Calculated properties

We ran GGA-PBEsol on CoZnSi in P21/m (on the lattice of CoAlSi) and found that its electronic DOS in a window of about ±0.2 eV centered on the Fermi energy is 0.446 states/eV per atom, its directionally averaged bare plasma frequency is 3.789 eV and its directionally averaged resistivity–mean free path product is 14.94 10⁻¹⁶ Ω m².
When trigonal MoAlGe in P3₂12 is calculated with r2SCAN meta-GGA, the electronic DOS in a window of about ±0.2 eV centered on the Fermi energy is 0.569 states/eV per atom.
We ran HSE06 hybrid DFT on Heusler ZrPd₂Al in Fm3̄m (biaxially strained by +3% in the (001) plane, cell otherwise fixed) (remark: doubtful: the k-mesh, or the interpolation on it, may be too coarse) and found that its electronic DOS in a window of about ±0.2 eV centered on the Fermi energy is 0.544 states/eV per atom.
When tetragonal BaAu₂GaGe in I4̄m2 (-0.75% isotropic strain within the (110) plane) is calculated with HSE06 hybrid DFT, the electronic DOS in a window of about ±0.2 eV centered on the Fermi energy is 0.377 states/eV per atom, the ΔE vs. the undeformed cell is 0.348 meV atom⁻¹ and the mean in-plane normal stress in the tension-positive convention is -0.401 GPa.
When BaAgGa3 in I4mm is calculated with WC, the electronic DOS in a window of about ±0.2 eV centered on the Fermi energy is 0.421 states/eV per atom.
We ran vdW-DF3-opt1 on SrTiPt2In in I-4m2 (on the lattice of SrTiPt2Al) and found that its electronic DOS in a window of about ±0.2 eV centered on the Fermi energy is 1.011 states/eV per atom.
We ran rVV10 on trigonal SnVS₃Se in P3m1 and found that its electronic DOS in a window of about ±0.2 eV centered on the Fermi energy is 0.596 states/eV per atom, its spin polarization P close to the Fermi level is -33.68 % and its maximum site-projected spin moment is 0.610 Bohr magnetons.
We ran HISS on MnPt5 in Cmmm (+2% biaxial strain in the (010) plane, other dimensions held) and found that its electronic DOS in a window of about ±0.2 eV centered on the Fermi energy is 0.316 states/eV per atom, its spin polarization P close to the Fermi level is -24.61 %, its maximum site-projected spin moment is 4.456 Bohr magnetons, its ΔE vs. the undeformed cell is 18.52 meV atom⁻¹ and its mean in-plane normal stress in the tension-positive convention is 9.087 GPa.
We ran GGA-PBEsol on HfZrSe3Te in P3m1 (-2.25% uniaxial strain along [1-100]) and found that its electronic DOS in a window of about ±0.2 eV centered on the Fermi energy is 0.195 states/eV per atom.
We ran AM05 on hexagonal Zr₄GaO₂S in P6̄m2 and found that its electronic DOS in a window of about ±0.2 eV centered on the Fermi energy is 0.577 states/eV per atom.
We ran TASK on rhombohedral Ir₃Au in R3̄m and found that its electronic DOS in a window of about ±0.2 eV centered on the Fermi energy is 0.843 states/eV per atom and its Fermi-surface average of vF is 5.720 10⁵ m/s.
When cubic WMn₂Si in Fm3̄m is calculated with HSE06 hybrid DFT, the electronic DOS in a window of about ±0.2 eV centered on the Fermi energy is 0.090 states/eV per atom.